rVV10 gives TiPBr (P3m1) an E_form of -0.94 eV/atom.
AM05 predicts that Al5Ga3As4Sb4 (Pm) has an atomic volume of 26.4 Å^3/atom.